Calculated properties

Sb3Se8V (space group R-3m, rhombohedral), atomically thin sheet, 1 monolayer; HSE06+D3(BJ); computed band gap 0.00 eV